Calculated properties

orthorhombic bismuth triselenide
functional: r²SCAN+rVV10
static permittivity: 67.4
expt.: Bi2Se3 (Sb2Te3 type): static permittivity 100 (single crystal, in the basal plane, 298 K, from two-oscillator fit, far-infrared reflectivity)

BeWPaB (#19)
functional: DFT-PBEsol
density: 13.20 g/cm³
states at Fermi level: 0.73 per eV per atom

Ga4ZnFeSc (#123)
functional: DFT-r2SCAN
density: 6.58 g/cm³
cohesive energy: 3.42 eV/atom
states at Fermi level: 0.417 per eV per atom

CuLi3S2 (#72)
functional: r²SCAN+rVV10
mean electron mass: 0.38 electron masses

half-Heusler BiNiY
functional: r²SCAN+rVV10
mean electron mass: 0.62 electron masses

Al6Re (#63)
functional: DFT-PBE
energy of formation: -0.19 eV per atom

LaLi2Te2 (#164)
functional: DFT-r2SCAN
volume: 27.4 Å³ per atom

InRhTb (#189)
functional: PBEsol, quasi-harmonic to first order
mean linear thermal expansion at 300 K by PBEsol: 10.2 10⁻⁶/K
mean linear thermal expansion from 300 to 1000 K by PBEsol: 10.5 10⁻⁶/K
mean Grüneisen parameter at 300 K by PBEsol: 1.66
thermal pressure coefficient at 300 K by PBEsol: 3.31 MPa/K

Ta2SrBa3O9 (#176)
functional: DFT-HSE06
calculated least direct gap: 5.73 eV

WC-type tantalum monocarbide
functional: DFT-r2SCAN
energy of formation: -0.26 eV per atom
expt.: TaC (Fm-3m): formation enthalpy -144.1 kJ/mol (298 K)

Cd2YbP2 (#164), temperature: 300
functional: Boltzmann equation in PET-OMat, on a structure that the potential relaxed and DFT didn't
mean lattice thermal conductivity at 300 K by the Boltzmann equation in a learned potential: 2.13 W/(m K)
lattice thermal conductivity in its best direction at 300 K by the Boltzmann equation in a learned potential: 2.52 W/(m K)
lattice thermal conductivity in its worst direction at 300 K by the Boltzmann equation in a learned potential: 1.94 W/(m K)
ratio of the best direction's lattice thermal conductivity to the worst's at 300 K by the Boltzmann equation in a learned potential: 1.30
mean lattice thermal conductivity with one isotope of each element at 300 K by the Boltzmann equation in a learned potential: 2.16 W/(m K)
mean width of the phonons, as a share of their frequency, at 300 K by the Boltzmann equation in a learned potential: 2.9 %

PtBaSb (#187)
functional: r²SCAN+rVV10
least plasma energy over polarisations: 1.66 eV
share of sunlight that a flat surface absorbs: 51 %
plasmonic quality −ε1/ε2 at 633 nm: 0.43
reflectance at 633 nm: 53 %
transmittance of daylight through a film 10 nm thick: 55 %
contrast of the reflectance between polarisations at 633 nm: 39 points